Calculated properties

| Crystal | Symmetry | Method | Remark | Result | lab value |
|---|---|---|---|---|---|
| chromium(III) fluoride | R-3c | r²SCAN+U | - | largest local moment 2.40 μ_B; μ_0M_s 0.00 T; energy change from FM to the most stable non-FM ordering -8.2 meV per magnetic atom | ordered moment 3 μB (for Cr, 4.2 K) |
| Ga4V2O9 | P-3c1 | r²SCAN | - | largest local moment 1.51 μ_B; μ_0M_s 0.00 T; energy change from FM to the most stable non-FM ordering -2 meV per magnetic atom | - |
| TbFe6Al6 | Immm | r²SCAN | 4f moments left out; the magnetic order is undecided | largest local moment 2.38 μ_B; μ_0M_s 0.78 T; abs(P(EF)) 5 %; energy change from FM to the most stable non-FM ordering 4 meV per magnetic atom | - |
| FeCo4 | I4/m | r²SCAN | - | largest local moment 2.99 μ_B; μ_0M_s 2.20 T; abs(P(EF)) 64 %; energy change from FM to the most stable non-FM ordering 318 meV per magnetic atom | Fe0.2Co0.8 (alloy): saturation moment per atom 1.95 μB |